Simulation summary

With r2SCAN, we obtain for CoFe₂Se₄ (Cm, monoclinic) a nearest neighbours (Fe–Se) of 2.40 Å and a nearest neighbours (Co–Se) of 2.42 Å.